Simulation summary

Task: estimate the DFT (PBEsol) result for monoclinic TlInP$_{2}$S$_{6}$ [P2$_{1}$, #4].
Answer: electron effective mass 1.13 m_e

Task: estimate the r2SCAN meta-GGA result for tetragonal CaFe$_{2}$B$_{2}$ [I4/mmm, #139].
Answer: calculated band-gap energy 0.00 eV